Simulation summary

Hf3Ge (P1), neutral Ge interstitial, 32-atom cell, Ge-rich by r²SCAN -> formation energy E_f 1.05 eV
GeSiCSn (I212121, no. 24), neutral germanium-on-tin antisite (Ge_Sn), 32-atom cell, from the pure elements by PET-OMAD-S (machine-learned potential) -> formation energy E_f -0.28 eV
Mg5Pd4In4 (P-1), neutral Mg vacancy (site 1 of 2), 26-atom cell, from the pure elements by r²SCAN -> formation energy E_f 1.54 eV
In4Ga4Se7Te (Pm, no. 6), neutral gallium-on-indium antisite (Ga_In) (site 1 of 4), 32-atom cell, from the pure elements by r²SCAN+D3(BJ)-ATM -> formation energy E_f -0.09 eV
SrBi2Al2O7 (R32, no. 155), neutral vacancy on the bismuth sublattice (V_Bi), 48-atom cell, from the pure elements by DFT-LDA (remark: doubtful: it includes the strain energy of another functional's geometry) -> formation energy E_f 8.59 eV
Ni3Sb (Pm-3n, no. 223), neutral antimony-on-nickel antisite (Sb_Ni), 32-atom cell, Ni-rich by HSE (remark: doubtful: it includes the strain energy of another functional's geometry) -> formation energy E_f 1.08 eV
La3CuO6 (Cmc21, no. 36), neutral vacancy on the oxygen sublattice (V_O) (site 4 of 4), 40-atom cell, from the pure elements by r²SCAN -> formation energy E_f 2.12 eV
Pt2Cu3Zn3 (Pmmm, no. 47), neutral vacancy on the copper sublattice (V_Cu) (next to 2 Cu, 4 Pt and 6 Zn), 32-atom cell, from the pure elements by r²SCAN+SOC (remark: doubtful: it includes the strain energy of another functional's geometry) -> formation energy E_f 0.88 eV